Formula & System & Theory & Remark & Result \\
\hline
interstitial B at the Si-terminated CoSi₂(111)/Ta-terminated WC-type TaN(0001) coincidence interface & ground-state solute site, one solute per 0.86 nm² of interface, lattice-matched at 7:12 surface cells with a 10.9° twist, TaN strained by -2.2% and -2.2% & r2SCAN meta-GGA & an idealized interface, with no sites tried inside the TaN & shortest B-Co distance from the solute 2.05 Å; shortest B-Si distance from the solute 2.10 Å; shortest B-Ta distance from the solute 2.35 Å; Bader charge of the B solute -1.06 e; Voronoi volume of the B solute 9.7 Å³ \\
B_Si at the coincidence interface of B20 CoSi(001) with O-terminated α-quartz SiO₂(0001) & ground-state solute site, one solute per 1.54 nm² of interface, lattice-matched at 8:7 surface cells with a 0° twist, SiO₂ strained by 2.9% and 1.8% & r2SCAN meta-GGA & an idealized interface, with no sites tried inside the SiO2; the partner has distorted; the host has moments that may be an artifact; the interface was relaxed in a higher electronic state & shortest B-Co distance from the solute 2.07 Å; shortest B-Si distance from the solute 2.23 Å; Bader charge of the B solute -0.40 e; Hirshfeld magnetic moment of the B solute 0.04 μB; Voronoi volume of the B solute 8.5 Å³ \\
B substituting for Si at the coincidence interface of Si-terminated CoSi2(111) with two sheets of graphene & most stable site, one solute atom per 1.10 nm², matched at 3:7 surface cells, rotated by 10.9°, graphene strained by 0.1% and 0.1% & r²SCAN+rVV10 & an idealized interface, with no sites tried inside the graphene & shortest B-Co distance from the solute 1.99 Å; shortest B-Si distance from the solute 2.26 Å; Bader charge of the B solute -0.33 e; Voronoi volume of the B solute 10.4 Å³ \\